Within PBE0, rhombohedral Pb1 Pt2 Si1 Ti2 (space group R3m) (constrained to the Ti2Pt2GeSi lattice) is found to have a calculated E_g (direct) of 2.377 eV.
In2BiSbSe4 (space group P2/m) was studied in DFT (LDA), where its volume per atom equals 26.0 A^3/atom.
Within DFT-r2SCAN, trigonal As1 B3 P1 Sb1 (space group P3m1) ((0001) in-plane biaxial strain of -0.75%) is found to have a lowest zone-center optical phonon frequency (negative if imaginary) of 107.7 1/cm, an average lattice thermal conductivity at room temperature of 199.8 W/(m K), a 300 K lattice thermal conductivity (LTC) transverse to the c axis of 245.1 W/(m K), a c-axis component of the lattice thermal conductivity tensor at room temperature of 109.4 W/(m K) and an isotropic average of the lattice thermal conductivity tensor at room temperature in the absence of isotopic disorder of 235.5 W/(m K).
Within CHGNet 0.3.0 (machine-learned potential), tetragonal Ce1 Fe1 Ge3 (space group I4mm) (+1% uniaxial deformation along [001]) is found to have a volume per atom of 18.2 A^3/atom.